Computed values

1. double perovskite Ca₃TeO₆(112̄): r²SCAN surface energy per unit area 1.41 J m-2
2. Na₆WN₄(101̄0) (P6₃mc): r²SCAN surface energy per unit area 0.52 J m-2